Task: estimate the r2SCAN meta-GGA result for Pb6S5 (C2/m, no. 12).
Answer: mean bond length at the S site for 6-fold coordination 2.962 Å

Q: What does DFT (PBEsol) give for ordered SrS0.8Se0.2 (C2/m, no. 12)?
A: The mean bond length at the S site for 6-fold coordination is 2.996 Å.

Q: What does DFT (PBEsol) give for PbMg4TeS2Se2 (Cm, no. 8)?
A: The mean bond length at the S site for 6-fold coordination is 2.745 Å and the mean bond length at the Te site for 6-fold coordination is 3.002 Å.

Q: What does HSE06 hybrid DFT give for SrCaPb2TeSeS2 (Pm, no. 6)?
A: The mean bond length at the S site for 6-fold coordination is 3.015 Å and the mean bond length at the Se site for 6-fold coordination is 3.122 Å.